Q: What does HSE06 on r²SCAN+rVV10 geometries give for the tetragonal (P42/nmc) phase of Hf0.5Zr0.5O2 doped with Ca on 6.25% of cation sites, with 3.12% of the O sites vacant for charge compensation (Hf15Zr15Ca2O62 SQS supercell, one configuration, matched to the polar phase's (111) plane at +2% biaxial strain, own lowest-energy orientation) (remark: the same calculation in r2SCAN+rVV10 missed its lab check; the tetragonal cell is distorted, and is tetragonal only on average)?
A: The film energy relative to the polar orthorhombic phase (Pca2_1) film is -24.2 meV per formula unit.

Task: estimate the optB88-vdW//rev-vdW-DF2 result for the reaction SiH4* → SiH3* + H* on Co/Si-terminated CoSi(100) precovered with 0.6 iPr-dad per nm² (1.56 nm² cell, iPr-dad: 1,4-diisopropyl-1,4-diazabutadiene) (remark: the same calculation in rev-vdW-DF2 missed its lab check on clean surfaces' barriers; an adsorbed state may be short-lived; the saddle has no imaginary mode on a rigid slab; the saddle is mainly another motion than the bond's breaking).
Answer: activation barrier relative to the adsorbed reactant 0.15 eV

Q: What does HISS give for an O vacancy with added H near the SiO2/Si(001) interface (d_int = 0.5 Å (in a-SiO2, from interface #1)) (remark: one site in one model; not checked against measurements)?
A: The energy of the passivation reaction with respect to free H2 molecules, for a Fermi level at the center of the Si bandgap (negative values exothermic) is 0.67 eV.

Task: estimate the LAK on r²SCAN geometries result for GaAs (F-43m) with P on 6.25% of the As sites (1.4×10²¹ cm⁻³) (periodic array of neutral dopants, at the undoped r2SCAN lattice, no spin-orbit coupling) (remark: not checked against measurements).
Answer: impurity scattering potential for electrons (rms matrix element times cell volume) at q = 1.11 Å⁻¹ and 0.41 eV from the conduction band edge 2 eV Å³

Q: What does rev-vdW-DF2 give for an interstitial F atom beneath the PtSi(011) surface with Si termination (b shortest, c longest (b < a < c), F layer of 5.1 nm⁻², 4 per cell, least tightly bound atom in the most stable site between 2.37 and 4.73 Å below the surface, with the others still on the surface)?
A: The F height above the topmost atoms of the clean surface is -5.68 angstrom, the r(F–nearest Si) is 1.64 angstrom, the distance from F to its nearest F neighbor in the adlayer is 7.75 angstrom and the AIM atomic charge q_F is -0.90 e.

Q: What does LAK on r²SCAN geometries give for an O atom (neighbours Zn at 1.96 Å (which has 4 O), In at 2.09 Å (5 O), Zn at 2.12 Å (5 O), In at 2.19 Å (4 O); 3.59 Å from the defect) at an O vacancy holding one H (charge 0; as H on metal; the missing O was bonded to 3 In; nearest metals In at 2.1 Å, In at 2.2 Å, In at 2.8 Å, In at 3.5 Å and Zn at 3.6 Å) in amorphous In-Zn oxide (In:Zn = 1:5) (remark: a learned potential made the glass; it may ionize in a larger cell; this form is never the stable one in HSE06)?
A: The s contribution to the local spin moment in the PAW sphere is 0.005 electrons and the on-site p spin magnetisation within the PAW radius is 0.052 electrons.

Q: What does r²SCAN+rVV10 give for a neutral Pb atom on Ge's site in Cl-covered Ge(110) (1.36 nm² cell) (remark: this method missed its lab check; includes the strain of a crowded layer)?
A: The surface segregation energy from the 6th atomic layer, negative if favorable is -0.01 eV, the subsurface segregation energy from layer 6 to layer 2, negative if favored is -0.14 eV, the segregation energy from the sixth atomic layer to the third atomic layer, negative if favourable is -0.08 eV and the segregation energy to the 4th atomic layer from the 6th (negative = energetically favored) is -0.05 eV.

Q: What does r²SCAN+rVV10 give for interstitial Ru in Ge4Se3S (P-1) (an ordered alloy)?
A: The Bader charge of the Ru atom in charge state +2 is 0.10 e, the Bader charge of the Ru atom in charge state +1 is 0.05 e, the Bader charge of the Ru atom in charge state -1 is -0.02 e and the Bader charge of the Ru atom in charge state -2 is -0.11 e.

Task: estimate the r²SCAN result for a Ga atom (neighbours O at 1.82, 1.89, 2.00 and 2.20 Å; H at 1.64 Å; nearest metal In at 3.00 Å; 1.64 Å from the defect) at an O vacancy with one H 2.0 Å away (charge -1; as H on metal; the missing O was bonded to 3 In; the metals nearest to the vacant site are In at 1.7 Å, In at 1.7 Å, In at 2.2 Å, Ga at 3.6 Å and Ga at 3.6 Å) in amorphous In-Ga-Zn oxide (In:Ga:Zn = 3:1:2) (remark: such values missed their lab check; a learned potential made the glass; metals trap two of the electrons, and in HSE06 such forms are almost never as stable as charge +1).
Answer: C_Q(⁷¹Ga) 27.1 MHz and quadrupole asymmetry parameter η 0.51

Task: estimate the r²SCAN result for Si:Cd (Fd-3m, 3.12 at.% substitutional, N_Cd = 1.5×10²¹ cm⁻³) (r2SCAN cell size and shape kept as before doping, periodically spaced neutral dopants, local point group -43m) (remark: not checked against measurements).
Answer: average distance from Cd to its nearest neighbors 2.520 angstrom, displacement Δr of Cd relative to the host lattice site 0.00 angstrom and mean nearest-neighbour distance at the substitution site in the pristine host 2.357 angstrom

Q: What does HISS give for an O vacancy with 2 H atoms added near the interface between SiO2 and the polar faces of GaN (interface 2 between GaN (N face, (000-1)) and amorphous SiO2, 1.4 Å into the SiO2) (remark: one site in one model; includes a wider rearrangement of the stack; not checked against measurements)?
A: The energy required to remove 2 H as free atoms, with the charge staying at +2 is 4.54 eV and the energy released on binding 2 free H atoms, EF at mid-gap of GaN is 4.54 eV.

Task: estimate the r²SCAN result for vacancy-assisted Ni migration in hafnium diboride (HfB2) (P6/mmm) (substitutional on the Hf site, paired with V_Hf) (remark: this method missed its lab check; may not be converged with the cell's size; a lower path may be missing).
Answer: activation energy for diffusion with a frozen-in vacancy concentration 4.65 eV

Q: What does r²SCAN give for a Si vacancy with N in place of C beside it near the interface of SiO2 on the polar faces of 4H-SiC (4H-SiC(0001) Si-face/SiO2, interface no. 1, 3.2 Å on the semiconductor side) (remark: one site in one model; a broken-symmetry spin state; the same calculation in HSE06 missed its lab check)?
A: The trap energy ET − EV for the 0/-1 transition, with EV of 4H-SiC is 0.95 eV.

Q: What does ωB97M-V//ωB97X-D3(BJ) give for the gas-phase ligand-exchange reaction GeCl4 + BBr3 → GeBrCl3 + BBr2Cl (remark: not checked against measurements)?
A: The enthalpic barrier at 298 K from infinitely separated reactants along the singlet reaction path is 101.3 kJ/mol.

Task: estimate the HSE result for C incorporated on the O sublattice adjacent to Mg incorporated on the Hf sublattice in hafnium oxide (HfO2) (Pca2_1) (charge +1, spin 1/2, on the O site with 3 Hf at a mean 2.10 Å, about C1 symmetry, nucleus: O with 1 C at 1.39 Å, 1 Mg at 2.13 Å and 2 Hf at 2.29 to 2.64 Å, 1.39 Å from the atom with the most spin) (remark: the electron may be partly the host's own).
Answer: spin-up minus spin-down p occupation in the atom's PAW sphere 0.082 electrons

Task: estimate the PBEsol on HSE06 geometries result for P incorporated on the C sublattice adjacent to Ti incorporated on the Si sublattice in 4H-silicon carbide (4H polytype, charge 0, spin 1/2, on the quasi-cubic site of C and the quasi-cubic site of Si, about Cs symmetry, nucleus: Si with 4 C at 1.83 to 1.90 Å, 3.23 Å from the atom with the most spin, mean of 2 alike) (remark: not fully relaxed).
Answer: site spin magnetisation (Voronoi-cell integration) 0.008 electrons

Q: What does optB88-vdW//rev-vdW-DF2 give for dmbd adsorbed on Al/Ru-terminated RuAl(110) (dmbd: 2,3-dimethylbutadiene) (remark: the same calculation in rev-vdW-DF2 missed its lab check on binding energies)?
A: The Gibbs free energy change on adsorption (harmonic) at 200 °C and 10 Pa is -0.77 eV, the Gibbs free energy change on adsorption (harmonic) at 300 °C and 10 Pa is -0.48 eV and the Gibbs free energy change on adsorption (harmonic) at 400 °C and 10 Pa is -0.20 eV.

Q: What does ωB97X-D3(BJ) give for the pre-reaction complex of the gas-phase protolysis In(CH3)2(OH) + H2O → In(CH3)(OH)2 + CH4 (singlet state)?
A: The H-C bond distance (bond that forms during the reaction) is 3.42 angstrom and the H-C MBO (bond formed on reaction) is 0.00.

Task: estimate the DFT-LDA result for erbium-doped ZrO2 in the polar Pca2_1 phase, Er on 6.25% of cation sites with compensating V_O on 1.56% of O sites ((001) film, +2% biaxial strain, Zr30Er2O63 SQS cell, homogeneous polarization switching with polar and spacer layers interchanged) (remark: the same calculation in r2SCAN+rVV10 missed its lab check; probably an upper bound; real films switch at far lower fields).
Answer: intrinsic coercive field for forward switching, from the steepest slope of the energy path 26.0 MV/cm and intrinsic coercive field from max. dE/dP along the path, backward switching 24.9 MV/cm

Task: estimate the r²SCAN+rVV10//rev-vdW-DF2 result for CF3CCHC(CF3)O on the θ-CuAl2(101) surface terminated by Al and Cu (remark: the same calculation in rev-vdW-DF2 missed its lab check).
Answer: formation energy referenced to gas-phase H2O, CH4, HF and H2 8.46 eV

Q: What does r²SCAN give for diffusion of the F interstitial or interstitialcy in bulk rock-salt TiN (remark: not checked against measurements)?
A: The activation barrier for migration is 1.14 eV.

Task: estimate the harmonic transition-state theory on optB88-vdW//rev-vdW-DF2 result for the reaction Ru(CH2CHCHCH2)(PhEt)* → Ru(CH2CHCCH2)(PhEt)* + H* on Ru(10-15) precovered with 11.8 H per nm² (1.69 nm² cell, PhEt: ethylbenzene) (remark: the same calculation in rev-vdW-DF2 missed its lab check on clean surfaces' barriers; may be too fast, as any rise to the separated fragments isn't counted).
Answer: common logarithm of the reaction probability per surface collision from the gas phase at 300 °C, layer blocking not included 0.0

Q: What does LAK with a full core hole on r²SCAN geometries give for an O atom (neighbours Ga at 1.83 Å (which has 5 O), Ga at 1.89 Å (4 O), Ga at 1.99 Å (6 O)) in amorphous In-Ga oxide (In:Ga = 1:5) (defect-free, quenched sample 2, 1 eV broadening, energy scale calibrated to ZnO's measured peak) (remark: not checked against measurements; a learned potential made the glass)?
A: The O K-edge absorption intensity at the top of peak 1 of 3 (as a cross section) is 1.28 Mb, the O K-edge absorption cross section at the 2nd of 3 peaks is 0.74 Mb and the O K-edge absorption cross section at the 3rd of 3 peaks is 0.45 Mb.

Task: estimate the RPBE//r²SCAN+rVV10 result for the removal of one surface atom as AlF3(g) on slab of AlN(0001) passivated with OH on ¾ of its uppermost Al atoms and H2O on the remaining ¼, at an added HF coverage of 6.0 per nm² (A = 1.00 nm² per surface cell) (remark: not checked against measurements; a rebuilt layer, which a real surface needn't reach; an upper bound; the polar slab has an unscreened field; the starting surface has a lower form).
Answer: energy cost of removal at the easiest site found, with any ligands abstracted from the surface 2.68 eV

Q: What does RPBE//rev-vdW-DF2 give for the dissociative step Si2H6* → 2 SiH3* on the Si-terminated Mo3Si(110) slab precovered to 17.7 F nm⁻² (lateral cell area: 1.35 nm²) (remark: not checked against measurements; the surface itself rearranges; it may split as it lands; the layer rearranges into a higher form than its reference, and a lower one may exist)?
A: The ΔEr (each adsorbed species calculated separately) is 3.82 eV.

Task: estimate the r²SCAN+rVV10 result for zinc-doped ZrO2 in the polar Pca2_1 phase, Zn on 3.12% of cation sites with compensating V_O on 1.56% of O sites ((111) film, 0% biaxial strain, Zr31ZnO63 SQS cell, homogeneous polarization switching with polar and spacer layers interchanged) (remark: this method missed its lab check; real films switch at far lower fields).
Answer: intrinsic coercive field for forward switching, from the steepest slope of the energy path 8.8 MV/cm and intrinsic coercive field from max. dE/dP along the path, backward switching 6.6 MV/cm

Task: estimate the r²SCAN ΔSCF on r²SCAN+rVV10 geometries result for a C atom (in C8H24HfN4; bonded to 3 H and N; C-N 1.48 Å; one of 2 alike) of reacted Hf(NMe2)4 (turned into C8H24ClHfN4 (with Cl from the slab, on Ge)) on Ge(100)-(2×1) with two Cl atoms per dimer, one at each end (at a coverage of 0.78/nm²) (remark: its lab check passed, but had no case like this; other products may be lower).
Answer: C 1s binding energy (referenced to the vacuum level of the adsorbate-free surface, calibrated to one measured line) 290.61 eV

Task: estimate the HSE result for Cl incorporated on the Se sublattice adjacent to H at an interstitial site in cubic zinc selenide (most stable configuration of each charge state) (remark: not checked against measurements).
Answer: hydrostatic strain-induced shift in formation energy for charge state q = 0 at ΔV/V = -1.5% 29 meV, hydrostatic strain-induced shift in formation energy for charge state q = 0 at ΔV/V = +1.5% -32 meV, ΔEf at -2% biaxial strain in the (001) plane, lowest-energy defect orientation, q = 0 -105 meV, ΔEf at +2% biaxial strain in the (001) plane, lowest-energy defect orientation, q = 0 -98 meV, formation enthalpy change of the defect in charge state 0 with uniaxial loading along [110] to -1% strain, preferred orientation -53 meV and formation enthalpy change of the defect in charge state 0 with uniaxial loading along [110] to +1% strain, preferred orientation -29 meV

Q: What does r²SCAN give for an O atom (neighbours Zn at 1.88 Å (which has 4 O), Ga at 1.88 Å (4 O), Zn at 2.07 Å (3 O), Zn at 2.25 Å (4 O); 2.67 Å from the defect) at interstitial H (charge -1; as H on metal; nearest metals Zn at 1.6 Å, Zn at 1.8 Å, Ga at 2.9 Å, Zn at 3.2 Å and Zn at 3.3 Å) in non-crystalline Ga-Zn oxide of metal composition Ga:Zn = 1:1 (remark: such values missed their lab check; a learned potential made the glass; usually not the lowest form at this charge; the sign means little, as η is near 1)?
A: The ¹⁷O quadrupolar coupling constant C_Q is 4.09 MHz and the quadrupole asymmetry parameter η is 0.97.

Task: estimate the r²SCAN+rVV10 result for the reaction O-SiMe(NMe2)2* + H2O → O-SiMe(NMe2)(OH)* + HNMe2 (co-reactant's ligand exchange; following O-H* + SiMe(NMe2)3 → O-SiMe(NMe2)2* + HNMe2; the grafted Si is bonded to one O of the surface) on OH-terminated α-cristobalite SiO2(101) with 4.9 OH nm⁻² as single silanols (lateral cell size 1.63 nm²) (remark: not checked against measurements; includes a rearrangement after desorption; the by-product is still bonded).
Answer: energy of desorption of the volatile reaction product -0.26 eV

Task: estimate the B3LYP-D4/C-PCM with no outer waters result for the uncharged aqueous species [Pt(NH3)2(OH)4] (octahedral, S = 0).
Answer: platinum–ammonia bond length 2.071 angstrom, d_min(Pt–OH) 2.004 angstrom and length of the longest platinum–hydroxide bond 2.021 angstrom

Q: What does r²SCAN on HSE06 geometries give for Cl on O's site next to La on Zr's site in monoclinic ZrO2 (P21/c) (charge -1, spin 1/2, on the O site with 3 Zr at a mean 2.09 Å, about C1 symmetry, nucleus: La with 6 O at 2.24 to 2.47 Å and 1 Cl at 2.78 Å, part of the defect, 3.66 Å from the atom with the most spin) (remark: hardly checked against measurements for such a metal; the isotropic part lacks core polarization)?
A: The ¹³⁹La isotropic hyperfine coupling constant is -2.28 MHz and the lanthanum-139 axial hyperfine parameter b (with A∥ = a + 2b) is 0.74 MHz.